BaLaAgS3 in Cmcm, +1.5% uniaxial strain along [001] | MACE-MPA-0 (machine-learned potential) | V/N: 27 A^3/atom
Nb3Cu in Cmmm | DFT-LDA | V/N: 16 A^3/atom